First-principles data

Compound & Space group & System & Theory & Result \\
\hline
PbBiVO5 & C2/m, #12 & (11-1) surface plane & r2SCAN & surface energy σ 0.32 J/m2 \\
Na2CdGe2Se6 & Cc & - & HSE06+D3 & formation energy per atom -0.69 eV atom⁻¹ \\